crystal & space group & case & method & remark & result \\
\hline
Na5NiSO2 & P4/mmm & - & r²SCAN & - & spin polarization near E$_{F}$ -100 %; largest atomic spin magnetic moment 0.807 Bohr magnetons \\
Ta$_{2}$Co$_{12}$P$_{7}$ & P$\bar{6}$, #174 & - & PBEsol & doubtful: the average over energy may be far from the value at the Fermi level itself, and can even change the other way & spin polarization near E$_{F}$ -14.30 % \\
Li$_{2}$Fe$_{3}$TeO$_{8}$ & P6$_{3}$mc, #186 & +2.25% biaxial strain in the (0001) plane, other dimensions held & PBE & - & spin polarization near E$_{F}$ -43.10 %; largest atomic spin magnetic moment 3.876 Bohr magnetons; mean in-plane stress σ$_{∥}$ (positive = tensile) 5.035 GPa \\
La$_{2}$FeAlO$_{6}$ & P4/mmm, #123 & - & PBE & - & spin polarization near E$_{F}$ -81.93 % \\